DFT results

We ran r²SCAN on N on O's site near the interface of amorphous Al2O3 on amorphous InGa3Zn2O8 (0.2 Å into the amorphous InGa3Zn2O8 from interface 1, at a site bonded to 1 Al + 1 Ga + 1 Zn) (remark: one site in one model; one charge is only metastable; the glass itself may hold the carrier; a nearby site is lower; a lower state of another sort isn't counted; includes a wider rearrangement of the stack; not converged with the cell's size; an unsure charge correction; its depth differs with its charge; the same calculation in HSE06 missed its lab check) and found that its ε(+5/+4) − E_VBM, a-InGa3Zn2O8 is -0.17 eV.

We ran TASK on V_O with added N near the a-HfO2/a-InGa3Zn2O8 interface (at a depth of 1.4 Å in amorphous InGa3Zn2O8 from interface 1) (remark: one site in one model; the glass itself may hold the carrier; the passivant doesn't stay bonded at the defect; the defect moves or rebonds away from this site; a nearby site is lower; a lower state of another sort isn't counted; includes a wider rearrangement of the stack; an unsure charge correction; its depth differs with its charge; the same calculation in HSE06 missed its lab check) and found that its ε(+4/+3) − E_VBM, a-InGa3Zn2O8 is 1.80 eV.